Calculated properties

Crystal	Symmetry	Case	Method	Surface energy [J/m2]
(11-1)-oriented SrCaYRuO6 surface	P21	-	r²SCAN	1.2
(0001)-oriented Mg2Al2Se5 surface	P-3m1	-	r2SCAN+rVV10	0.1
(100)-oriented CrRh3 surface	Pm-3m	-	r²SCAN	2.6
(01-12)-oriented AcGaN surface	R-3m	-	r2SCAN+rVV10	1.2
paralaurionite (Pb(OH)Cl)	-	(113) surface plane	r2SCAN+rVV10	0.3
(331)-oriented full-Heusler Co2MnSn surface	-	-	r2SCAN+rVV10	2.3
Ta2C	P-31m	(20-21) surface	r²SCAN	3.3
(001)-oriented ZrMnSi2 surface	Immm	-	PBEsol	2.3
(103)-oriented Pd2InAl surface	P4/mmm	-	PBEsol	1.3
(11-21)-oriented Hf6CoBi2 surface	P-62m	NM calculation	r²SCAN	1.6
(102)-oriented Ba2Ag3InSn4 surface	P-4m2	-	r²SCAN	0.6
Zr2Ni2Cu	Immm	(121) surface, no spin	r²SCAN	2.1
(10-11)-oriented Zn3InAlSe6 surface	R3	-	r2SCAN+rVV10	0.7
(010)-oriented ZnNiSi2O6 surface	C2/c	-	r2SCAN+U	1.0
(110)-oriented MnCo5Al4 surface	P4/mmm	-	r²SCAN	2.3
(110)-oriented SrAg2Si2 surface	I4/mmm	-	r²SCAN	1.0
(110)-oriented Zr2Ni6Cu surface	C2/m	NM calculation	r²SCAN	2.3
(111)-oriented Ti2Si2O7 surface	C2/m	-	r2SCAN+rVV10	1.3
(102)-oriented RbKTe surface	P4/nmm	-	r2SCAN+rVV10	0.3
TlTeS	P1	(1-11) surface	r2SCAN+rVV10	0.4
Hf2Mn	Fd-3m	(210) surface	r²SCAN	2.1
Cd5TeS4	I-4m2	(100) surface	r2SCAN+rVV10	0.5
Nb2Cr2C3	Cmcm	(001) surface	r²SCAN	2.0
(152)-oriented V5C2 surface	C2/m	-	r²SCAN	3.1